First-principles data

Q: What does PBEsol give for randomly placed Ca atoms on Si sites in CaSi (space group Cmcm) (6.2 per 100 lattice sites, or 12% of the Si sites) (remark: many defects may have changed form on relaxing)?
A: The shortest distance from Si to the nearest Si is 2.37 Å, the shortest distance from Si to the nearest Ca is 2.76 Å and the shortest distance from Ca to the nearest Ca is 2.86 Å.

Q: What does PBEsol give for a random distribution of Co on the Si sublattice of dicobalt silicide (space group #62) (6.2 per 100 lattice sites, i.e. 19% of the Si sublattice, ferromagnetic initialization)?
A: The shortest distance from Si to the nearest Si is 2.97 Å, the shortest distance from Si to the nearest Co is 2.25 Å and the shortest distance from Co to the nearest Co is 2.29 Å.